DFT results

[r2SCAN meta-GGA] rhombohedral Ga₂SrSb₂O₇(101̄4) surface (space group R32), O-terminated, with Ga, O and SbO beneath: theoretical surface band gap = 2.82 eV
[r2SCAN meta-GGA] orthorhombic Sc₂S₃ (scandium(III) sulfide) (space group Fddd), (0 1 0) face, Sc₂S₃-terminated, with Sc₂S₃ beneath: theoretical surface band gap = 1.38 eV
[r2SCAN meta-GGA] monoclinic BeNa₂GeO₄(1 0 2) surface (space group P2₁/c), NaO-terminated, with Na beneath: theoretical surface band gap = 4.07 eV
[r2SCAN+rVV10] TlI (space group Cmcm), (001) surface, ending in TlI over TlI: theoretical surface band gap = 2.40 eV
[r2SCAN meta-GGA] trigonal Nb₇LaO₁₉(101̄0) surface (space group P321), terminated by 2 O, with O and 3 O beneath: theoretical surface band gap = 2.44 eV
[r2SCAN+rVV10] C13H14Cl2N2Pb (space group P21/m), (011) surface, ending in Cl over PbH, H, C, CH, H, NCl, C2N and CH: theoretical surface band gap = 3.10 eV
[r2SCAN meta-GGA] tetragonal ZnCe₂BaS₅(1 0 1) surface (space group I4/mcm), terminated by half a layer of S, with S and Ce beneath: theoretical surface band gap = 0.20 eV
[r2SCAN+rVV10] monoclinic C₅H₁₀CuO₆(0 0 1) surface (space group P2₁), O-terminated, with 2 H beneath: theoretical surface band gap = 1.77 eV
[r2SCAN meta-GGA] α-zinc orthovanadate(0 1 0) surface, terminated by half a layer of ZnO₂, with VO₂ beneath: theoretical surface band gap = 3.06 eV
[r2SCAN+U] K2V3O8 (space group P4bm), (100) surface, ending in O over K: theoretical surface band gap = 1.48 eV
[r2SCAN+rVV10] antifluorite rubidium selenide(1 1 1) surface (space group Fm3̄m), Rb-terminated, with Se beneath: theoretical surface band gap = 2.12 eV
[r2SCAN meta-GGA] monoclinic Cr₉In₇S₂₄(0 1 0) surface (space group Cm), In-terminated, with 2 S, InCr₂S₄, 2 S, Cr and CrS beneath: theoretical surface band gap = 0.48 eV
[r2SCAN+rVV10] monoclinic SnY₂Se₄(3 0 1̄) surface (space group C2/m), terminated by 2 Se, with Y beneath: theoretical surface band gap = 0.92 eV
[r2SCAN+rVV10] monoclinic Bi₂SrO₄(2 0 1) surface (space group C2/m), Bi-terminated, with O beneath: theoretical surface band gap = 3.07 eV
[r2SCAN meta-GGA] orthorhombic La₃BO₃N₂(1 0 0) surface (space group Pnma), O-terminated, with O and O beneath: theoretical surface band gap = 1.50 eV
[r2SCAN+rVV10] monoclinic C₅H₉Cl₅MoNO₂(1 0 0) surface (space group P2₁), H-terminated, with H, half a layer of H, 2 C, half a layer of H, OH and Cl beneath: theoretical surface band gap = 1.63 eV
[r2SCAN meta-GGA] orthorhombic Si₂ON₂ (disilicon dinitride oxide) (space group Cmc2₁), (0 1 0) face, terminated by 2 N, with 2 Si beneath: theoretical surface band gap = 3.76 eV
[r2SCAN meta-GGA] tetragonal ZrP₂S₆(1 0 0) surface (space group P4₂/m), P-terminated, with 2 S beneath: theoretical surface band gap = 0.00 eV
[r2SCAN meta-GGA] monoclinic Cr₂FeSe₄(0 0 1) surface (space group C2/m), Se-terminated, with Cr beneath: theoretical surface band gap = 0.31 eV
[r2SCAN+rVV10] monoclinic Ge₃SeS₂(0 0 1) surface (space group P2₁/m), S-terminated, with Ge beneath: theoretical surface band gap = 0.60 eV
[r2SCAN meta-GGA] orthorhombic Bi₂O₆Se(0 1 1) surface (space group Ccce), O-terminated, with Bi beneath: theoretical surface band gap = 2.74 eV
[r2SCAN meta-GGA] half-Heusler NiTbSb(1 0 0) surface (space group F4̄3m), terminated by half a layer of Ni, with TbSb beneath (remark: 4f levels left out): theoretical surface band gap = 0.00 eV
[r2SCAN meta-GGA] CuGaSiSe4 (space group I-4), (100) surface, ending in half a plane of Se over CuGaSi: theoretical surface band gap = 1.44 eV
[r2SCAN meta-GGA] open-framework silicon (Si24) (space group Cmcm), (0 1 1) face, Si-terminated, with Si and Si beneath: theoretical surface band gap = 0.00 eV
[r2SCAN meta-GGA] monoclinic RbSbO₂(1 1 1̄) surface (space group C2/c), O-terminated, with Sb beneath: theoretical surface band gap = 2.56 eV
[r2SCAN+rVV10] RbAg3Te2 (space group C2/m), (001) surface, ending in Rb over Te: theoretical surface band gap = 0.58 eV
[r2SCAN meta-GGA] SrSnS3 (space group Pnma), (001) surface, ending in S over Sn: theoretical surface band gap = 0.75 eV
[r2SCAN+U] ZnMnSnF6 (space group P-31c), (10-12) surface, ending in 2 F over F: theoretical surface band gap = 3.12 eV
[r2SCAN meta-GGA] orthorhombic SnScAuSeS₂(0 1 0) surface (space group Cmcm), Sn-terminated, with Au beneath: theoretical surface band gap = 0.44 eV
[r2SCAN meta-GGA] monoclinic AgInP₂O₇ (silver indium diphosphate) (space group P2₁/c), (1 0 0) face, O-terminated, with O and P beneath: theoretical surface band gap = 2.67 eV
[r2SCAN meta-GGA] monoclinic Mn₂NbP₁₂(1 0 1̄) surface (space group C2/c), P-terminated, with 3 P beneath: theoretical surface band gap = 0.00 eV
[r2SCAN meta-GGA] reidite (ZrSiO4) (space group I41/a), (101) surface, ending in O over Si, O, O and ZrO: theoretical surface band gap = 4.09 eV